According to LAK on r2SCAN geometries, an O atom (bonded to 3 In and 1 Ga; 3.56 Å from the defect) at an O vacancy holding two H (charge +2; as one H on metal and a hydroxyl; the missing O was bonded to 3 In and 1 Ga; nearest metals Ga at 2.0 Å, In at 2.1 Å, In at 2.2 Å, In at 2.4 Å and In at 3.6 Å) in a-In-Ga-O (cation ratio In:Ga = 3:1) (remark: such values missed their lab check; a learned potential made the glass) has a quadrupole coupling C_Q of ¹⁷O of -2.16 MHz.
According to DD-PBE0 on HSE06 geometries, the Va_O–Ga_Ge pair in rutile GeO2 [P42/mnm] (charge 0, spin 1/2, about Cs symmetry, nucleus: Ge with 5 O at 1.86 to 1.93 Å, with the most spin) (remark: this charge is never the stable one; the isotropic part lacks core polarization) has an isotropic ⁷³Ge hyperfine coupling a of -435 MHz and an axial ⁷³Ge hyperfine coupling b (A∥ = a + 2b) of -11.9 MHz.
According to RPBE//r2SCAN+rVV10, the reaction O-H* + O-WF5* → (O)2WF4* + HF (later ligand exchange; following O-H* + WF6 → O-WF5* + HF; the grafted W is bonded to one O of the surface) on α-cristobalite SiO2(101) surface with a single-silanol density of 4.9 nm⁻² (surface cell area 1.63 nm²) (remark: not checked against measurements) has a reaction energy (to the separated products) of 0.68 eV, a reaction energy (to the separated products, at the best site found) of 0.60 eV, a reaction energy (to the adsorbed products, before desorption) of 1.47 eV and a desorption energy of the gaseous product of -0.79 eV.
At the DD-RSH-CAM level, Sn on Cd's site in zinc-blende CdTe [F-43m] (remark: a further charge may be stable) shows a highest stable charge of 2 e and a lowest stable charge of 0.00 e.
At the transition-state theory on ωB97M-V//r2SCAN+rVV10 level, the ligand transfer O* + Hacnac → O-H* + acnac* (acnac = 4-iminopent-2-en-2-olate), which hands acnac to a top Hf atom (originally bonded to 6 O) on bare (-111) surface of monoclinic HfO2 (surface unit cell of 1.31 nm²) (remark: not checked against measurements; the barrier may be largely the molecule's release from another site) shows a log10 of the rate constant of crossing the barrier in s⁻¹ (from the adsorbed state, 150 °C) of 8.6, a log10 of the rate constant of crossing the barrier in s⁻¹ (from the adsorbed state, 250 °C) of 9.4 and a log10 of the rate constant of crossing the barrier in s⁻¹ (from the adsorbed state, 350 °C) of 9.9.
According to HSE06 hybrid DFT, the Ca_Ga–As_N pair in wurtzite GaN (charge +2, spin 1/2, about C1 symmetry, nucleus: N with 1 As at 1.88 Å, 2 Ga at 1.95 to 1.96 Å and 1 Ca at 2.22 Å, 1.88 Å from the atom with the most spin) has an isotropic ¹⁴N hyperfine coupling a of 4.53 MHz, an axial ¹⁴N hyperfine coupling b (A∥ = a + 2b) of 5.81 MHz, a quadrupole coupling eQVzz/h of ¹⁴N of 3.89 MHz, a field-gradient asymmetry η of 0.60, a net spin on the atom (in its Voronoi cell) of 0.099 electrons and a net s spin on the atom (in its PAW sphere) of 0.003 electrons.
According to rev-vdW-DF2, IrF6 on O-precovered Ir(111) (7.8 O/nm²) (1.03 nm² surface supercell) has a net Bader charge on the adsorbate of -0.99 e, a work function change on adsorption of 1.34 eV and a highest harmonic wavenumber of the adsorbate of 653 cm-1.
According to r2SCAN meta-GGA, the O_i–Be_Si pair in 4H-SiC (4H polytype, charge -2, on the Si site with 4 C at 1.89 to 1.90 Å, atom: O with 1 C at 1.43 Å, 1 Be at 1.53 Å and 1 Si at 1.82 Å, part of the defect) has a Bader charge of O (ground state) of -1.41 e.